DFT results

1. the gas-phase reaction Te(tBu)2 + NH3 → Te(tBu)(NH2) + isobutane: PBE0-D3(BJ) (remark: not checked against measurements) ΔH_rxn at 298 K 11.4 kJ mol⁻¹, entropy of reaction, ΔS_rxn (T = 298 K, P = 1 bar) 27 J/(mol K)
2. the gas-phase reaction Hf(CH3O)(MeCp)2(CH3) + cyclo[NHSiH2NHSiH2] → Hf(cyclo[NSiH2NHSiH2])(CH3O)(MeCp)2 + CH4, second reactant: a molecular model of a silazane ring of two Si; surface modeled: silicon nitride: PBE0-D3(BJ)//ωB97X-D3(BJ) (remark: not checked against measurements; a structure keeps a stray imaginary mode) ΔrH(298 K) -126.8 kJ mol⁻¹